DFT results

We ran rVV10 on TaMoS$_{3}$Se in Cm and found that its lowest optical phonon at the zone centre (negative if imaginary) is 100.6 cm⁻¹.
When the Ir$_{\mathrm{Sr}}$ defect in cubic perovskite SrTiO$_{3}$ (on 1 of 8 sublattice sites) is calculated with N12 (remark: doubtful: the cell's symmetry or starting geometry may have kept it from a lower structure), the calculated widest gap near the Fermi level is 0.505 eV and the calculated gap between filled and empty levels is 0.240 eV. As measured, undoped SrTiO3 (cubic perovskite, Pm-3m) has a band gap of 3.25 eV.
We ran HSE06 on the Vac$_{\mathrm{S}}^{×}$ defect (next to 1 S and 1 V) in VSnS$_{4}$ in P2$_{1}$/c (24-atom supercell, elemental reference states) (remark: doubtful: it includes the strain energy of another functional's geometry) and found that its defect formation energy is 0.06 eV.
When the (010) IrRh$_{2}$In$_{3}$ surface in Cmmm (t$_{film}$ = 13.1 Å) is calculated with PBEsol, the surface energy is 1.45 J/m2.
We ran r²SCAN on Ga$_{5}$AlP$_{2}$As$_{4}$ in Cm and found that its energy of formation is -0.50 eV/atom.
When the (100) surface of Ni3GeSe4 in I-42m (13.4 Å film) is calculated with r²SCAN, the density of states within about 0.2 eV of the Fermi level is 0.692 states/eV per atom.
When the Cd$_{\mathrm{Ag}}$ defect in Ag$_{2}$SnSSe$_{2}$ in Cm (on 1 of 12 sublattice sites) is calculated with r²SCAN, the lattice constant a is 7.348 Å, the lattice constant b is 12.59 Å, the lattice constant c is 6.960 Å, the mean distance from the doped site to its 4 nearest neighbours is 2.649 Å and the change in volume per atom is 0.842 %.
When CdHg$_{2}$Zn$_{2}$Te$_{5}$ in C2 is calculated with r²SCAN, the volume is 32.4 Å³/atom.